DFT results

* La4YSe5 in I4/mmm: r²SCAN+rVV10 formation energy -2.2 eV/atom
* BaAu<sub>3</sub>Ge in P4/nmm: AM05 (remark: doubtful: it includes the strain energy of another functional's geometry) formation energy -0.5 eV/atom
* NaLiMnI3Br in P1: GGA-PBEsol formation energy -1.1 eV/atom
* Cr<sub>2</sub>Co in I4/mmm: MACE-MPA-0 (machine-learned potential) formation energy 0.1 eV/atom
* rhombohedral BiAlO3 in R3c: GGA-PBEsol formation energy -2.2 eV/atom
* Ba<sub>2</sub>Zr<sub>3</sub>O<sub>8</sub> in C2/m: HSE06 formation energy -3.4 eV/atom
* MgYCo<sub>3</sub>Cu in R3m: LAK (remark: doubtful: it includes the strain energy of another functional's geometry) formation energy -0.1 eV/atom
* Y<sub>2</sub>NiAl<sub>4</sub>Si<sub>2</sub> in I4/mmm: r²SCAN formation energy -0.7 eV/atom
* strontium dioxide in Pnma: r²SCAN formation energy -2.1 eV/atom; vs observed: SrO2 (I4/mmm): formation enthalpy = -633.4 kJ/mol (298 K)
* CsHg<sub>2</sub>TlTeSe<sub>3</sub> in P1: GGA-PBEsol formation energy -0.4 eV/atom
* BaInAs in Pnma: GGA-PBEsol formation energy -0.8 eV/atom
* W<sub>2</sub>Si in P-31m: AM05 formation energy 0.6 eV/atom
* RuCoNi in C2/m: HSE06 (remark: doubtful: it includes the strain energy of another functional's geometry) formation energy 0.0 eV/atom
* Cu<sub>3</sub>SbTe<sub>4</sub> in I-42m: HSE06 (remark: doubtful: it includes the strain energy of another functional's geometry) formation energy -0.2 eV/atom
* Be4Si3CN8 in C2: PET-OMAD-S+D3(BJ) (machine-learned potential) formation energy -1.2 eV/atom
* HfPtS<sub>4</sub> in C2/m, two-dimensional (2D) nanosheet, number of layers: 1: rev-vdW-DF2 formation energy -1.0 eV/atom